DFT results

r2SCAN+D3(BJ) predicts that In$_2$ScY$_2$ (space group P4/mbm) has an energy of formation of -0.56 eV per atom. optB88-vdW gives BiCaO$_4$Sb (space group C2/m) (remark: doubtful: it includes the strain energy of another functional's geometry) an energy of formation of -1.93 eV per atom. HSE predicts that RbZnI3 (space group C2/m) has an energy of formation of -1.19 eV per atom. r²SCAN gives BNi$_2$Rh$_4$Ti$_2$ (space group I4/mmm) an energy of formation of -0.66 eV per atom. GGA-PBEsol predicts that AlCaGaMg$_5$ (space group C2/c) has an energy of formation of -0.11 eV per atom. r²SCAN predicts that AuPtTi (space group I4mm) has an energy of formation of -0.78 eV per atom. GGA-PBEsol gives NaRuPb2O6 (space group P21/c) (remark: doubtful) an energy of formation of -1.17 eV per atom. r²SCAN predicts that Mg2GeO4 (space group Fddd) has an energy of formation of -2.44 eV per atom. HSE gives Pt4Au5 (space group I4/mmm) (remark: doubtful: it includes the strain energy of another functional's geometry) an energy of formation of 0.04 eV per atom. HSE gives AsB$_4$In$_4$P$_2$Sb$_5$ (space group Fmm2) (remark: doubtful: it includes the strain energy of another functional's geometry) an energy of formation of 0.19 eV per atom. HSE gives CoGaMnNb (space group F-43m) (remark: doubtful: it includes the strain energy of another functional's geometry) an energy of formation of 0.14 eV per atom. r²SCAN predicts that Ca4MgZn3 (space group I4/mmm) has an energy of formation of -0.17 eV per atom. GGA-PBEsol predicts that Ba$_4$I$_5$Sb (space group C2/m) has an energy of formation of -1.79 eV per atom. r2SCAN+D3(BJ)-ATM predicts that AgBi2SbTe4 (space group I4/mmm) has an energy of formation of -0.07 eV per atom. r²SCAN predicts that CaRhSiN (space group P4/nmm) has an energy of formation of -1.19 eV per atom. TM gives L21 Pd$_2$SnTi (remark: doubtful: it includes the strain energy of another functional's geometry) an energy of formation of -0.68 eV per atom. r²SCAN gives CoGe2 (space group C2/m) an energy of formation of 0.03 eV per atom. MACE-MPA-0 (machine-learned potential) predicts that Al$_5$Co$_4$Ta (space group P4/mmm) has an energy of formation of -0.54 eV per atom. r²SCAN predicts that La5Ga2 (space group C2/c) (remark: doubtful: it includes the strain energy of another functional's geometry) has an energy of formation of -0.37 eV per atom. HSE predicts that NaLiRaSnSe4 (space group I-4) has an energy of formation of -1.28 eV per atom. HSE gives BiTeU (space group P4/nmm) (remark: doubtful: it includes the strain energy of another functional's geometry) an energy of formation of -1.02 eV per atom. r²SCAN predicts that Al$_2$In$_2$N$_5$Sc (space group Cm) has an energy of formation of -0.99 eV per atom. GGA-PBEsol gives Hf$_6$Nb$_6$Si$_3$Sn (space group R-3) an energy of formation of -0.33 eV per atom. r²SCAN gives InKS (space group Cmcm) an energy of formation of -0.96 eV per atom. r²SCAN predicts that La2CoAg (space group P21/m) has an energy of formation of -0.10 eV per atom. GGA-PBEsol predicts that Br$_6$KNa$_2$Y (space group R3) has an energy of formation of -1.88 eV per atom. PET-OMat-S (machine-learned potential) predicts that PdW$_3$ (space group Pm-3n) has an energy of formation of 0.21 eV per atom. PET-MAD-S 1.6 (machine-learned potential) gives C$_3$CaMg (space group Pmn2$_1$) an energy of formation of -0.13 eV per atom. GGA-PBEsol gives Y3PtIn5 (space group P-62m) an energy of formation of -0.71 eV per atom. WC predicts that Ba4As2Se (space group Fd-3m) (remark: doubtful: it includes the strain energy of another functional's geometry) has an energy of formation of -1.27 eV per atom. r2SCAN+D3(BJ) predicts that a 2D sheet of I$_2$S$_2$Zr (space group C2/m) (1 ML) has an energy of formation of -1.25 eV per atom. HSE gives Ca$_4$Pt$_3$ (space group R-3m) (remark: doubtful: it includes the strain energy of another functional's geometry) an energy of formation of -0.86 eV per atom.